Relaxed structures from a DFT study of Pb on Ga's site in free-standing monolayer GaS

They can include metastable forms and reference structures, such as a clean host or a free molecule. Learned potentials proposed many of the starting structures, and made any amorphous part.

A slab (Ga71PbS72, net moment 1 μB), relaxed in rev-vdW-DF2:
144
Lattice="21.6599 0 0 -10.83 18.7581 0 0 0 21" pbc="T T F"
S 0 2.169 8.029
S -8.929 17.661 7.989
S 8.951 17.674 8.031
S 7.217 2.088 8.088
S 10.833 2.086 8.088
S 14.448 2.087 8.098
S -1.808 5.205 8.137
S 1.808 5.21 8.129
S 5.416 5.206 8.088
S 9.027 5.211 8.083
S 12.636 5.21 8.087
S 16.246 5.202 8.098
S -3.609 8.336 8.083
S -0.001 8.335 8.093
S 3.609 8.34 8.078
S 7.222 8.336 8.085
S 10.831 8.335 8.083
S 14.44 8.334 8.089
S -5.412 11.459 8.079
S -1.805 11.462 8.086
S 1.805 11.463 8.087
S 5.412 11.462 8.078
S 9.03 11.464 8.088
S 12.63 11.464 8.089
S -7.218 14.581 8.116
S -3.608 14.588 8.087
S 0.001 14.59 8.086
S 3.611 14.591 8.093
S 7.222 14.587 8.13
S -5.406 17.719 8.116
S -1.8 17.715 8.079
S 1.806 17.715 8.083
S 5.418 17.721 8.137
S 3.596 2.081 8.152
S 18.067 2.074 8.174
S 10.826 14.604 8.152
Ga -10.803 18.743 8.904
Ga 7.238 0.006 9.183
Ga 10.831 -0.001 9.175
Ga 14.424 0.006 9.193
Ga -1.783 3.128 9.246
Ga 1.788 3.13 9.234
Ga 5.424 3.132 9.199
Ga 9.026 3.129 9.178
Ga 12.637 3.128 9.183
Ga 16.238 3.13 9.214
Ga 14.439 6.25 9.183
Ga 0.001 6.263 9.206
Ga 3.625 6.265 9.184
Ga 7.223 6.251 9.177
Ga 10.831 6.252 9.177
Ga 18.037 6.263 9.193
Ga -5.414 9.378 9.175
Ga -1.807 9.378 9.18
Ga 1.807 9.379 9.178
Ga 5.414 9.379 9.171
Ga 9.028 9.378 9.177
Ga 12.633 9.377 9.178
Ga -3.611 12.503 9.177
Ga 0 12.505 9.177
Ga 3.611 12.503 9.178
Ga 7.217 12.486 9.184
Ga 10.829 12.495 9.199
Ga 14.444 12.486 9.183
Ga -9.009 15.643 9.213
Ga -5.405 15.626 9.193
Ga -1.803 15.634 9.177
Ga 1.804 15.634 9.18
Ga 5.406 15.625 9.207
Ga 9.013 15.644 9.235
Ga -7.221 18.739 9.213
Ga 7.229 18.739 9.247
Ga 7.255 0.007 11.638
Ga 10.826 0 11.634
Ga 14.395 0.005 11.647
Ga 9.026 3.131 11.638
Ga 12.634 3.13 11.643
Ga 3.637 6.288 11.639
Ga 7.225 6.252 11.637
Ga 10.83 6.253 11.636
Ga 14.436 6.251 11.643
Ga 18.024 6.288 11.647
Ga -5.416 9.382 11.634
Ga -1.81 9.386 11.641
Ga 1.808 9.385 11.639
Ga 5.414 9.379 11.63
Ga 9.028 9.375 11.637
Ga 12.632 9.376 11.639
Ga -3.609 12.502 11.637
Ga -0.002 12.506 11.635
Ga 3.605 12.499 11.639
Ga 7.202 12.463 11.639
Ga 14.452 12.472 11.638
Ga -1.802 15.633 11.637
Ga 1.796 15.632 11.641
Ga 5.423 3.133 11.656
Ga 16.239 3.129 11.671
Ga -1.784 3.185 11.724
Ga 1.79 3.185 11.71
Ga 0.001 6.284 11.664
Ga 10.828 12.496 11.656
Ga -8.98 15.623 11.688
Ga -5.395 15.62 11.651
Ga 5.388 15.614 11.664
Ga 8.965 15.615 11.711
Ga -7.189 18.724 11.688
Ga 7.177 18.711 11.724
Pb 21.62 0.02 11.796
S 3.612 2.084 12.736
S 7.23 2.087 12.739
S 10.828 2.084 12.727
S 14.427 2.086 12.749
S 5.423 5.22 12.74
S 9.028 5.213 12.73
S 12.63 5.213 12.734
S 16.237 5.22 12.749
S 1.841 5.285 12.745
S 7.22 8.337 12.723
S 10.83 8.333 12.731
S 14.439 8.338 12.727
S -3.62 8.361 12.741
S 0 8.365 12.743
S 3.619 8.359 12.737
S 5.4 11.444 12.737
S -5.405 11.452 12.736
S -1.805 11.468 12.73
S 1.8 11.466 12.729
S 9.021 11.451 12.74
S 12.637 11.453 12.739
S -7.185 14.537 12.735
S 7.172 14.52 12.745
S -3.594 14.58 12.737
S -0.004 14.586 12.73
S 3.585 14.575 12.744
S 10.831 14.588 12.736
S -5.352 17.712 12.735
S -1.79 17.713 12.736
S 1.778 17.712 12.741
S 18.052 2.083 12.753
S -1.837 5.286 12.752
S 5.332 17.705 12.752
S 0.01 2.416 13.01
S 8.738 17.541 13.011
S -8.785 17.579 12.954

A slab (Ga71PbS72, charge -1), relaxed in r2SCAN+rVV10:
144
Lattice="21.4627 0 0 -10.7314 18.5873 0 0 0 21" pbc="T T F"
S 7.136 2.071 8.026
S 10.731 2.069 8.008
S 14.325 2.071 8.027
S 5.362 5.145 8.026
S 16.1 5.145 8.027
S 8.942 5.163 8.003
S 12.52 5.163 8.004
S 0 8.249 8.027
S -3.575 8.26 7.995
S 3.574 8.26 7.995
S 7.157 8.259 8.007
S 10.731 8.262 8.004
S 14.305 8.259 8.008
S -5.365 11.361 7.995
S -1.79 11.358 8.009
S 1.789 11.358 8.009
S 5.364 11.361 7.995
S 8.956 11.371 8.026
S 12.506 11.371 8.026
S -3.587 14.462 8.027
S 0 14.458 8.009
S 3.586 14.462 8.027
S -1.791 17.552 7.995
S 1.79 17.552 7.995
S -0.001 2.045 8.139
S -1.787 5.144 8.087
S 1.786 5.144 8.087
S -7.169 14.467 8.086
S 7.169 14.468 8.086
S -8.96 17.564 8.137
S -5.383 17.562 8.086
S 5.382 17.562 8.087
S 8.959 17.564 8.139
S 3.543 2.046 8.151
S 17.919 2.046 8.152
S 10.731 14.495 8.151
Ga 7.166 0.004 9.097
Ga 14.295 0.005 9.097
Ga 5.355 3.092 9.142
Ga 8.936 3.098 9.083
Ga 12.526 3.098 9.083
Ga 16.106 3.092 9.143
Ga -0.001 6.195 9.141
Ga 3.587 6.204 9.097
Ga 7.151 6.19 9.083
Ga 10.731 6.196 9.076
Ga 14.311 6.19 9.083
Ga 17.875 6.204 9.097
Ga -5.363 9.295 9.068
Ga -1.793 9.289 9.084
Ga 1.792 9.289 9.084
Ga 5.362 9.295 9.068
Ga 8.946 9.299 9.083
Ga 12.516 9.298 9.083
Ga -3.582 12.39 9.084
Ga 0 12.391 9.08
Ga 3.582 12.39 9.084
Ga 7.152 12.378 9.097
Ga 10.731 12.403 9.142
Ga 14.31 12.378 9.097
Ga -5.367 15.489 9.14
Ga -1.79 15.494 9.084
Ga 1.79 15.494 9.084
Ga 5.366 15.489 9.141
Ga 0 18.583 9.068
Ga -1.749 3.091 9.221
Ga 1.749 3.091 9.22
Ga -8.929 15.526 9.219
Ga 8.928 15.526 9.22
Ga -7.18 18.556 9.219
Ga 7.179 18.556 9.221
Ga 0.001 -0.001 9.414
Ga 7.222 0.005 11.525
Ga 14.239 0.005 11.526
Ga 8.941 3.103 11.52
Ga 12.521 3.103 11.52
Ga 7.158 6.191 11.52
Ga 10.731 6.196 11.513
Ga 14.304 6.191 11.52
Ga 3.615 6.253 11.525
Ga 17.846 6.253 11.526
Ga -5.364 9.295 11.504
Ga -1.795 9.301 11.523
Ga 1.794 9.301 11.523
Ga 5.363 9.295 11.504
Ga 8.948 9.292 11.52
Ga 12.514 9.292 11.52
Ga 7.123 12.329 11.525
Ga 14.338 12.329 11.525
Ga -3.574 12.382 11.522
Ga -0.001 12.391 11.515
Ga 3.573 12.382 11.523
Ga -1.779 15.49 11.522
Ga 1.778 15.49 11.523
Ga -0.001 18.584 11.504
Ga 5.357 3.093 11.577
Ga 16.105 3.093 11.578
Ga 0 6.226 11.578
Ga 10.731 12.401 11.578
Ga -5.339 15.473 11.578
Ga 5.338 15.473 11.579
Ga -1.765 3.184 11.663
Ga 1.764 3.185 11.662
Ga -8.856 15.466 11.661
Ga 8.855 15.466 11.662
Ga -7.091 18.523 11.661
Ga 7.091 18.523 11.663
Pb -0.001 0 12.367
S 7.177 2.068 12.615
S 10.731 2.065 12.581
S 14.284 2.069 12.616
S 5.38 5.182 12.615
S 8.95 5.167 12.594
S 12.512 5.167 12.594
S 16.082 5.182 12.616
S -1.859 5.3 12.637
S 1.858 5.3 12.637
S -3.595 8.302 12.606
S 0 8.307 12.613
S 3.594 8.302 12.606
S 7.153 8.261 12.581
S 10.731 8.252 12.594
S 14.308 8.261 12.581
S -5.34 11.323 12.606
S 5.338 11.323 12.606
S 8.933 11.336 12.615
S 12.528 11.336 12.615
S -1.783 11.362 12.593
S 1.782 11.362 12.593
S -7.071 14.328 12.637
S 7.07 14.327 12.637
S -3.537 14.433 12.612
S 0 14.449 12.593
S 3.536 14.433 12.613
S -5.213 17.546 12.637
S -1.745 17.549 12.606
S 1.744 17.549 12.606
S 5.212 17.546 12.638
S 3.58 2.067 12.669
S 17.881 2.067 12.67
S 10.731 14.452 12.669
S 0 2.663 13.005
S -8.429 17.257 13.002
S 8.426 17.255 13.004

A slab (Ga71PbS72, charge -1), relaxed in rev-vdW-DF2:
144
Lattice="21.6599 0 0 -10.83 18.7581 0 0 0 21" pbc="T T F"
S 7.203 2.091 7.997
S 10.83 2.088 7.979
S 14.457 2.091 7.997
S 5.412 5.193 7.997
S 9.024 5.211 7.976
S 12.635 5.211 7.976
S 16.248 5.193 7.997
S -3.608 8.337 7.967
S 0 8.327 7.997
S 3.607 8.337 7.966
S 7.223 8.335 7.979
S 10.83 8.338 7.976
S 14.437 8.335 7.979
S -5.414 11.465 7.967
S -1.806 11.463 7.98
S 1.806 11.463 7.98
S 5.414 11.466 7.967
S 9.038 11.475 7.997
S 12.621 11.475 7.997
S -3.619 14.595 7.997
S 0 14.591 7.98
S 3.619 14.595 7.997
S -1.806 17.714 7.967
S 1.806 17.714 7.967
S 0 2.069 8.097
S 3.576 2.065 8.119
S 18.083 2.065 8.121
S -1.804 5.193 8.055
S 1.803 5.193 8.055
S -7.234 14.6 8.054
S 7.234 14.6 8.055
S 10.83 14.628 8.119
S -9.037 17.723 8.095
S -5.431 17.724 8.054
S 5.431 17.724 8.055
S 9.038 17.724 8.096
Ga 7.232 0.005 9.085
Ga 14.428 0.005 9.085
Ga 5.405 3.121 9.129
Ga 9.019 3.127 9.072
Ga 12.641 3.127 9.072
Ga 16.255 3.121 9.13
Ga 7.217 6.248 9.072
Ga 14.443 6.248 9.072
Ga 0 6.252 9.126
Ga 3.62 6.261 9.085
Ga 10.83 6.253 9.066
Ga 18.04 6.261 9.085
Ga -5.412 9.381 9.057
Ga -1.809 9.375 9.072
Ga 1.808 9.376 9.072
Ga 5.411 9.381 9.057
Ga 9.028 9.385 9.072
Ga 12.632 9.385 9.072
Ga -3.615 12.504 9.072
Ga 0 12.505 9.068
Ga 3.615 12.504 9.072
Ga 7.218 12.493 9.085
Ga 10.83 12.518 9.129
Ga 14.442 12.493 9.085
Ga -5.415 15.632 9.125
Ga -1.806 15.637 9.072
Ga 1.806 15.637 9.072
Ga 5.415 15.632 9.126
Ga 0 18.755 9.057
Ga -1.761 3.118 9.202
Ga 1.761 3.118 9.201
Ga -9.01 15.674 9.2
Ga 9.01 15.674 9.201
Ga -7.249 18.724 9.2
Ga 7.249 18.724 9.202
Ga 0.001 -0.001 9.409
Ga 7.284 0.003 11.536
Ga 14.375 0.003 11.537
Ga 9.023 3.131 11.531
Ga 12.636 3.131 11.532
Ga 7.223 6.249 11.531
Ga 14.437 6.249 11.532
Ga 3.645 6.308 11.536
Ga 10.83 6.253 11.525
Ga 18.015 6.307 11.536
Ga -5.412 9.381 11.516
Ga -1.811 9.387 11.533
Ga 1.81 9.387 11.533
Ga 5.412 9.381 11.515
Ga 9.029 9.379 11.531
Ga 12.63 9.379 11.532
Ga 7.19 12.448 11.536
Ga 14.469 12.448 11.536
Ga -3.606 12.497 11.533
Ga 0 12.506 11.525
Ga 3.606 12.497 11.533
Ga -1.796 15.633 11.533
Ga 1.796 15.633 11.533
Ga 0 18.755 11.516
Ga 5.408 3.123 11.586
Ga 16.252 3.123 11.587
Ga 0 6.283 11.586
Ga 10.83 12.514 11.586
Ga -5.388 15.617 11.585
Ga 5.388 15.617 11.586
Ga -1.781 3.209 11.668
Ga 1.781 3.209 11.667
Ga -8.942 15.611 11.665
Ga 8.941 15.611 11.667
Ga -7.161 18.696 11.666
Ga 7.161 18.696 11.667
Pb -0.001 0.001 12.375
S 7.243 2.087 12.643
S 10.83 2.083 12.61
S 14.416 2.087 12.644
S 5.428 5.23 12.643
S 9.032 5.215 12.622
S 12.627 5.215 12.622
S 16.231 5.23 12.644
S 7.219 8.338 12.61
S 10.83 8.329 12.622
S 14.441 8.338 12.61
S -3.627 8.377 12.634
S 0 8.382 12.64
S 3.626 8.377 12.633
S -5.389 11.43 12.633
S 5.389 11.43 12.634
S 9.015 11.442 12.643
S 12.645 11.442 12.643
S -1.799 11.467 12.621
S 1.799 11.467 12.621
S -3.571 14.567 12.64
S 0 14.583 12.621
S 3.571 14.568 12.64
S -1.763 17.711 12.633
S 1.762 17.711 12.634
S 3.615 2.087 12.693
S 18.045 2.087 12.694
S -1.871 5.341 12.664
S 1.871 5.342 12.664
S -7.14 14.468 12.664
S 7.139 14.467 12.664
S 10.83 14.585 12.693
S -5.27 17.708 12.663
S 5.269 17.708 12.664
S 0 2.679 13.034
S -8.514 17.42 13.03
S 8.512 17.419 13.033
